Simulation summary

HfSc$_{2}$S$_{4}$ [Cmmm, #65]; hybrid DFT (HSE06); calculated band gap 0.00 eV
AgTi [Pmma, #51], +1.2% (010) biaxial strain; DFT (PBEsol) (remark: without LO-TO splitting); highest zone-center phonon 221 cm-1
NiSr$_{2}$BaO$_{4}$ [C2/c, #15]; GAM; largest spin moment on one atom 1.261 μB
Bi$_{2}$Ba$_{2}$O$_{2}$S$_{3}$ [C2/m, #12], -1.5% (100) biaxial strain; DFT (PBEsol); energy relative to the unstrained cell 2.636 meV/atom; mean in-plane stress, positive in tension -1.200 GPa
ZrLi$_{2}$RbCsSe$_{4}$ [P2, #3]; hybrid DFT (HSE06); lowest optical phonon at the zone centre (negative if imaginary) 20.04 cm⁻¹
VTi$_{3}$C$_{2}$N$_{2}$ [Cmmm, #65]; optB88-vdW; density of states within about 0.2 eV of the Fermi level 0.462 states/eV per atom
CdAu$_{2}$I$_{4}$ [I-42m, #121], fixed Ag$_{2}$CdI$_{4}$ cell; DFT (PBEsol) (remark: without LO-TO splitting); highest zone-center phonon 140 cm-1
MoSnS$_{3}$Te [P3m1, #156], under 4 GPa pressure; r²SCAN+D3(BJ) (remark: doubtful); lattice constant a 3.281 Å; lattice constant c 13.12 Å
Al$_{3}$N$_{2}$P [P3m1, #156], applied [0001]–[11-20] shear of +4.5%; DFT (r2SCAN); lowest optical phonon at the zone centre (negative if imaginary) 68.42 cm⁻¹
Ir$_{2}$Hf$_{2}$Ca [I4/mmm, #139]; MACE-MPA-0 (machine-learned potential); formation energy -0.77 eV/atom
Cd$_{5}$Y [F-43m, #216]; MACE-MPA-0 (machine-learned potential) (remark: without LO-TO splitting); highest zone-center phonon 179 cm-1
NaH$_{2}$N [P2$_{1}$/m, #11]; DFT (PBEsol); calculated band gap 1.93 eV
NbMgI$_{4}$ [R-3m, #166], fixed MgVI$_{4}$ cell; r²SCAN+D3(BJ) (remark: without LO-TO splitting); highest zone-center phonon 282 cm-1
Al$_{2}$PtNi [P4/mmm, #123], -0.8% strain applied along the [001] axis; DFT (PBEsol); volume 13.1 Å³/atom
RuCaSr$_{2}$O$_{6}$ [I4/m, #87]; rev-vdW-DF2; formation energy -2.42 eV/atom
Al$_{6}$CuPdBa$_{2}$ [R-3m, #166]; OFR2; density of states within about 0.2 eV of the Fermi level 0.286 states/eV per atom